Calculated properties

CuAu-ordered Ga2SbAs (P-4m2), neutral Cu interstitial, 32-atom cell / DFT (PBE) / calculated gap between the highest occupied and lowest unoccupied levels 0.000 eV
PbSi₃Ge₄ (No. 38) / DFT (PBE) / calculated gap between the highest occupied and lowest unoccupied levels 0.000 eV
Ge2Si (P3m1), neutral Si vacancy (next to 4 Ge), 36-atom cell / RPBE / calculated gap between the highest occupied and lowest unoccupied levels 0.000 eV
indium gallium telluride In₃GaTe₄ (No. 121), Ge_Ga, on 1 of 4 sublattice sites / DFT (r2SCAN) / calculated gap between the highest occupied and lowest unoccupied levels 0.000 eV
Li₄NI (No. 166), V_Li× (6-fold site), periodic cell with 24 atoms / DFT (LDA) / calculated gap between the highest occupied and lowest unoccupied levels 0.000 eV
Cs2SiF6 (Fm-3m), neutral Cu interstitial, 36-atom cell / HSE06+D3(BJ) / calculated gap between the highest occupied and lowest unoccupied levels 1.665 eV / net magnetic moment of the simulation cell (spin only) 1 μ_B / highest spin moment of any atom 0.340 μ_B
SiGe (No. 8), V_Si× (site 5 of 5), periodic cell with 30 atoms / GFN1-xTB (tight binding) / calculated gap between the highest occupied and lowest unoccupied levels 0.000 eV
TaNbTe8 (P422), neutral Nb vacancy, 40-atom cell / DFT (r2SCAN) / calculated gap between the highest occupied and lowest unoccupied levels 0.000 eV
Hf₃S₄Se₂ (No. 164), As_S (site 1 of 2), 6.25% As substitution / DFT (PBEsol) / calculated gap between the highest occupied and lowest unoccupied levels 0.000 eV
CuPt-ordered In2AsSb (R3m), neutral In vacancy (next to 1 As and 3 Sb), 28-atom cell / DFT (PBEsol) / calculated gap between the highest occupied and lowest unoccupied levels 0.000 eV
Pb3Sn2S5 (C2/m), neutral Pb-on-S antisite (site 1 of 3), 30-atom cell / DFT (r2SCAN) / calculated gap between the highest occupied and lowest unoccupied levels 0.000 eV
SnSi₅C₆ (No. 156), V_C× (site 4 of 6), periodic cell with 48 atoms / DFT (PBE) / calculated gap between the highest occupied and lowest unoccupied levels 0.033 eV
sodium manganese iron chloride Na₄MnFeCl₈ (No. 10), Pb_Na (7-fold site), 12.5% Pb substitution / hybrid DFT (HSE06) / calculated gap between the highest occupied and lowest unoccupied levels 0.925 eV / net magnetic moment of the simulation cell (spin only) 17 μ_B / highest spin moment of any atom 4.571 μ_B
germanium dioxide (No. 12), substitutional vanadium impurity at the germanium site (5-fold site), on 1 of 12 sublattice sites / HSE06+D3(BJ)-ATM / calculated gap between the highest occupied and lowest unoccupied levels 2.753 eV / net magnetic moment of the simulation cell (spin only) 1 μ_B / highest spin moment of any atom 0.718 μ_B
CoCO3 (R-3c), neutral C interstitial, 40-atom cell / DFT (PBE) (remark: doubtful) / calculated gap between the highest occupied and lowest unoccupied levels 0.095 eV
In2AlP2Sb (P3m1) / HSEsol / calculated gap between the highest occupied and lowest unoccupied levels 0.131 eV